We ran the study of doping limits (r²SCAN+rVV10, against HSE06's band edges) on Cu<sub>2</sub>CdGeTe<sub>2</sub>Se<sub>2</sub> (space group C2) and found that its n-type doping limit below the conduction-band bottom is 0.30 eV and its p-type doping limit above the valence-band top is -0.07 eV.
When GaZr<sub>4</sub>N<sub>3</sub> (space group P6<sub>3</sub>/mmc) is calculated with r²SCAN+rVV10, the formation energy is -1.68 eV/atom.
When the (110) facet of BiCu<sub>16</sub>B<sub>15</sub>Se<sub>32</sub> (space group I-4) is calculated with r²SCAN, the surface energy is 0.16 J/m2.
When TmBi (space group Fm-3m) is calculated with r²SCAN, the formation energy is -1.03 eV/atom.
We ran GGA-PBEsol on Sr<sub>8</sub>Hf<sub>7</sub>VN<sub>16</sub> (space group C2/m) and found that its bulk modulus is 168 GPa.
We ran HSE06 with spin-orbit coupling where it matters, at 300 K on CuCdGaS3 (space group Cc) (carriers: holes) and found that its density-of-states mass of the holes in HSE06 is 1.27 mₑ.
We ran r²SCAN on FeZn<sub>6</sub> (space group Fm-3m) and found that its energy of the cheapest swap of two unlike atoms is 1.19 eV.
We ran G0W0 from r²SCAN, with the vacuum from r²SCAN on the (11-1) facet of ZrSnO<sub>4</sub> (space group P2/c) (remark: about 0.4 eV less on a face of like energy) and found that its ionisation energy by G0W0 at the most stable face is 8.83 eV and its electron affinity by G0W0 at the most stable face is 3.13 eV.
We ran r²SCAN on monoclinic dilithium carbonate and found that its density is 2.11 g/cm³, its energy above competing phases is -231 meV/atom and its cohesive energy is 5.22 eV/atom. In the lab, it shows a density of 2.11 g/cm³ (monoclinic).
We ran vdW-DF3-opt2 on PmHO (space group R-3m) and found that its density is 6.38 g/cm³ and its energy above competing phases is -30 meV/atom.
When La5Pt4 (space group C2/m) is calculated with r²SCAN, the volume is 30.2 Å³/atom.
We ran HSE on TlAg<sub>15</sub>Ga<sub>16</sub>Se<sub>24</sub>S<sub>8</sub> (space group P1) and found that its magnetic moment is 0.00 μB/atom.
We ran r²SCAN on trisodium orthovanadate (Na<sub>3</sub>VO<sub>4</sub>) (space group Pmn2<sub>1</sub>) and found that its bulk modulus is 50 GPa.
We ran r²SCAN on the (001) surface of Li3Mo15Se19 (space group P21/m) (slab: large) and found that its adsorption energy of S by r2SCAN is -0.27 eV.
We ran r²SCAN, against HSE06's band edges on a potassium-on-strontium substitution in Sr<sub>2</sub>Sc<sub>2</sub>O<sub>5</sub> (space group C2/m) and found that its defect's acceptor level, above the valence-band top is 1.21 eV and its defect's deepest level, from the nearer band edge is 1.21 eV.
We ran r²SCAN on the (211) facet of Zr<sub>6</sub>CN<sub>2</sub> (space group P4<sub>2</sub>/mnm) and found that its surface energy is 2.23 J/m2.